First-principles data

Task: estimate the GGA-PBEsol result for a neutral vanadium monovacancy (v_V) in VTa₄N₅ (space group No. 187) (simulation box of 40 atoms).
Answer: density of electronic states g(E) within roughly 0.4 eV on either side of the Fermi level 0.264 states/eV per atom, spin polarization near the Fermi level 17.04 %, net spin magnetisation per cell 1.48 μ_B and highest spin moment of any atom 0.398 μ_B

Q: What does r²SCAN give for Ga₄Ag₃PdSrBa (space group No. 24)?
A: The density of electronic states g(E) within roughly 0.4 eV on either side of the Fermi level is 0.506 states/eV per atom.

Q: What does r2SCAN+rVV10 give for a substitutional Mn impurity at the Fe site (Mn_Fe) in cubic perovskite strontium ferrate(IV) (space group No. 221) (1/8 substitution)?
A: The density of electronic states g(E) within roughly 0.4 eV on either side of the Fermi level is 0.139 states/eV per atom, the spin polarization near the Fermi level is 19.66 %, the net spin magnetisation per cell is 30.59 μ_B and the highest spin moment of any atom is 3.400 μ_B.

Q: What does GGA-PBEsol give for a substitutional Gd impurity at the vanadium site (Gd_V) in AlB2-type vanadium diboride (1/8 substitution)?
A: The density of electronic states g(E) within roughly 0.4 eV on either side of the Fermi level is 0.406 states/eV per atom, the spin polarization near the Fermi level is -5.62 %, the net spin magnetisation per cell is 6.556 μ_B and the highest spin moment of any atom is 6.738 μ_B.